According to r²SCAN+rVV10 on rescaled rev-vdW-DF2 geometries, Mn in place of one Al atom 4.7 Å below the Al(111) surface (remark: the same calculation in rev-vdW-DF2 missed its lab check on pure metals) has a formation energy of substitutional Mn with respect to an isolated Mn atom and elemental solid Al of -3.98 eV.

According to BEEF-vdW on rescaled rev-vdW-DF2 geometries, a single zinc atom substituted into the molybdenum lattice 2.5 Å beneath the (111) face (remark: the same calculation in rev-vdW-DF2 missed its lab check on pure metals) has a substitution energy E_sub (Zn on the Mo site, elemental solid reference states) of 0.96 eV and a segregation energy relative to the equivalent site 5.2 Å below the surface (negative if this site is favored) of 0.02 eV.

At the rev-vdW-DF2 level, Zn in place of one Ir atom in the top plane of the Ir(100) surface (remark: this method missed its lab check on pure metals; the real surface reconstructs, unlike this one) shows a substitution energy E_sub (Zn on the Ir site, elemental solid reference states) of -0.92 eV and a segregation energy relative to the equivalent site 3.8 Å below the surface (negative if this site is favored) of -0.98 eV.

At the BEEF-vdW on rescaled rev-vdW-DF2 geometries level, the CsCl-type RuSi(110) slab with one Zn-for-Ru substitution 0.2 Å below its Ru/Si-terminated surface (remark: the same calculation in rev-vdW-DF2 missed its lab check on pure metals) shows a substitution energy E_sub (Zn on the Ru site, elemental solid reference states) of 1.17 eV and a segregation energy relative to the equivalent site 4.2 Å below the surface (negative if this site is favored) of -1.71 eV.

According to rev-vdW-DF2, Ga in place of one Si atom 0.5 Å below the Si-terminated tetragonal MoSi2(112) surface (remark: this method missed its lab check on pure metals) has a substitution energy of Ga for Si (Ga referenced to gas-phase GaH₃ minus 3/2 H₂, Si to solid Si) of -1.48 eV and a segregation energy relative to the equivalent site 4.4 Å below the surface (negative if this site is favored) of -0.60 eV.

At the BEEF-vdW on rescaled rev-vdW-DF2 geometries level, Ag_Ta in TaSi₂(101̄2) (Si-terminated, site depth 3.3 Å) (remark: the same calculation in rev-vdW-DF2 missed its lab check on pure metals) shows a substitution energy E_sub (Ag on the Ta site, elemental solid reference states) of 3.48 eV and a segregation energy relative to the equivalent site 4.2 Å below the surface (negative if this site is favored) of -0.42 eV.

At the rev-vdW-DF2 level, the Al-terminated Al₃Ta(110) slab with one H atom substituted for Al in its uppermost atomic plane (H sits at the side of the vacancy, whose formation is included) (remark: this method missed its lab check on pure metals) shows a substitution energy (H taken from gaseous ½ H2, Al returned to solid Al) of 0.93 eV and a segregation energy relative to the equivalent site 5.3 Å below the surface (negative if this site is favored) of -1.32 eV.

At the r²SCAN+rVV10 on rescaled rev-vdW-DF2 geometries level, Cl_Mo in Mo₃Si(110) (Si-terminated, site depth 0.6 Å) (Cl moves off-site on relaxation) (remark: the same calculation in rev-vdW-DF2 missed its lab check on pure metals; metastable, as the impurity lies lower away from the site) shows an E_f(Cl_Mo) vs. HCl(g) − 0.5 H₂(g) and solid Mo of 1.48 eV and a segregation energy relative to the equivalent site 4.1 Å below the surface (negative if this site is favored) of -3.15 eV.

According to rev-vdW-DF2, I in place of one Sc atom 0.2 Å below the Al/Sc-terminated Al3Sc(111) surface (I relaxes off the site) (remark: this method missed its lab check on pure metals) has an E_f(I_Sc) vs. HI(g) − 0.5 H₂(g) and solid Sc of 0.48 eV and a segregation energy relative to the equivalent site 4.9 Å below the surface (negative if this site is favored) of -4.52 eV.

According to rev-vdW-DF2, As_Ir in IrSi(011) (Si-terminated, site depth 0.8 Å) (indexed with b < a < c, As off-site after relaxation) (remark: this method missed its lab check on pure metals; metastable, as the impurity lies lower away from the site) has a substitution energy of As for Ir (As referenced to gas-phase AsH₃ minus 3/2 H₂, Ir to solid Ir) of 0.00 eV.

At the rev-vdW-DF2 level, B in place of one N atom in the top plane of the N-terminated ε-TaN(10-11) surface (remark: this method missed its lab check on pure metals) shows a substitution energy (B taken from gaseous BH3 minus 3/2 H2, N returned to gaseous NH3 minus 3/2 H2) of 1.76 eV and a segregation energy relative to the equivalent site 4.8 Å below the surface (negative if this site is favored) of 0.76 eV.

According to RPBE on rescaled rev-vdW-DF2 geometries, Mg_Si in WSi₂(112) (tetragonal phase, Si termination, depth 0.5 Å) (remark: the same calculation in rev-vdW-DF2 missed its lab check on pure metals) has a substitution energy E_sub (Mg on the Si site, elemental solid reference states) of -0.01 eV and a segregation energy relative to the equivalent site 4.4 Å below the surface (negative if this site is favored) of -1.52 eV.